Simulation summary

## Ni2MnFe (P4/mmm)
mBEEF results
remark: doubtful: it includes the strain energy of another functional's geometry
formation energy referenced to the P4/mmm phases of NiFe and NiMn: 155.0 meV/atom

## Sr5Pt2Sn (I4/mcm)
r2SCAN meta-GGA results
a-axis lattice constant: 8.251 Å
c lattice constant: 15.37 Å

## RbTlI2(11-20) surface (R3m), 14.7-Å-thick slab
TASK results
electron affinity (EA): 0.6 eV

## Sc2W2C3(001) surface (C2/m), 15.5-Å-thick slab
r2SCAN meta-GGA results
surface energy: 2.3 J m⁻²

## Ni7Ge2Si(100) surface (I4/mmm), 3.6-Å-thick slab
HISS results
calculated energy gap: 0.0 eV

## PdTe(11-20) surface (R3m), 22.1-Å-thick slab
HSE06 hybrid DFT results
remark: doubtful: it includes the strain energy of another functional's geometry
surface energy: 0.3 J m⁻²

## NbW4Mo5 (P4/mmm), neutral missing niobium atom, supercell size: 40 atoms, reference: pure elements
r2SCAN meta-GGA results
energy of formation: 4.5 eV

## MgSc4In3 (Pmma), neutral indium on the scandium site (site 2 of 2), 32 atoms per supercell
HSE06 hybrid DFT results
mean density of states in a window of roughly ±0.4 eV centred on EF: 0.521 states/eV per atom

## Hf4Fe (I4/m), (100) surface, 11.5 Å film
r2SCAN+rVV10 results
net spin moment: 0.1 μB/atom

## Ti5CN4 (I4/mmm), (001) surface, 10.6 Å film
DFT-LDA results
vacuum work function: 3.0 eV

## orthorhombic antiperovskite Ba3GeO(100) surface, 15.1-Å-thick slab
r2SCAN+rVV10 results
surface energy: 0.6 J m⁻²

## Mg3MoN4 (C2/m), neutral missing magnesium atom (site 2 of 2), 48 atoms per supercell
DD-r2SCANH results
calculated max. energy gap near EF: 2.088 eV
calculated occupied-unoccupied gap: 0.774 eV
total spin moment ms of the cell: 2 μB
largest single-site spin moment (m_max): 0.522 μB

## Na2BaSrB2O6 (Cm)
WC results
E_form: -2.8 eV atom⁻¹

## LaPt2PdSi2 (P-3m1)
SG4 results
remark: doubtful: it includes the strain energy of another functional's geometry
E_form: -1.0 eV atom⁻¹

## ZrNi2Si(10-10) surface (P63/mmc), 6.8-Å-thick slab
r2SCAN meta-GGA results
mean density of states in a window of roughly ±0.2 eV centred on EF: 0.810 states/eV per atom

## Pt3B2 (R-3c)
BLYP results
remark: doubtful: it includes the strain energy of another functional's geometry
E_form: -0.1 eV atom⁻¹

## CrPt3 (P63/mmc)
DFT (PBEsol) results
bulk elastic modulus: 264 GPa

## Ga5Al3Sb8 (Amm2), Si substituting for Al (site 2 of 2), 1 in 6
HSE06 hybrid DFT results
calculated max. energy gap near EF: 0.680 eV
calculated occupied-unoccupied gap: 0.000 eV

## MgMnCu2S4(100) surface (I-42m), 10.6-Å-thick slab
DFT (PBEsol) results
surface energy: 0.8 J m⁻²

## GeSi11 (C222), neutral lithium interstitial, supercell of 24 atoms, under germanium-rich conditions
PET-OMAD-S (machine-learned potential) results
energy of formation: 0.1 eV

## RbAgO2(100) surface (Cmcm), 4.6-Å-thick slab
r2SCAN+rVV10 results
surface energy: 0.2 J m⁻²

## SrV2P4O14 (P-1), N substituting for P (site 1 of 2), 1 in 8
HISS results
remark: doubtful
calculated max. energy gap near EF: 2.848 eV

## MgTiZn (P4/nmm)
r2SCAN+D3(BJ) results
E_form: -0.1 eV atom⁻¹

## BaNb4O6 (P4/mmm), Sn substituting for Nb (5-fold site), 1 in 16
r2SCAN+SOC results
substitution energy E_sub: 3.5 eV

## CaTi2WO8 (C2/m)
HSEsol+SOC results
calculated Eg^dir: 3.662 eV

## MnPdO4, nitrogen-for-oxygen substitution (next to 2 Mn and 1 Pd) in a sheet, site fraction 1/24
r2SCAN meta-GGA results
remark: not the ground state; doubtful
ionisation energy: 8.0 eV

## Ta4Nb4Pb (Imm2)
OFR2 results
remark: doubtful: it includes the strain energy of another functional's geometry
formation energy referenced to the I4/mmm phases of Nb8Pb and Ta8Pb: -6.440 meV/atom

## Ta2Nb2CrN5(110) surface (I4mm), 8.6-Å-thick slab
HSE06 hybrid DFT results
remark: not the ground state
largest single-site spin moment (m_max): 3.206 μB

## A15 Cr3Si, arsenic-for-chromium substitution, site fraction 1/24
HSE06 hybrid DFT results
mean density of states in a window of roughly ±0.4 eV centred on EF: 0.486 states/eV per atom

## Cu2GeTe3 (Cm), tin-for-tellurium substitution (next to 2 Cu and 2 Ge), site fraction 1/15
DFT (PBEsol) results
a-axis lattice constant: 7.290 Å
b-axis length: 12.48 Å
c lattice constant: 4.251 Å
mean distance between the dopant and its 4 nearest neighbours: 2.634 Å
change in cell volume per atom: -0.289 %

## KGdPdO3 (C2/m), neutral missing gadolinium atom, 36 atoms per supercell
HSE06 hybrid DFT results
calculated occupied-unoccupied gap: 0.584 eV
largest single-site spin moment (m_max): 6.930 μB

## BaInTeO6 (P312)
r2SCAN meta-GGA results
E_form: -1.7 eV atom⁻¹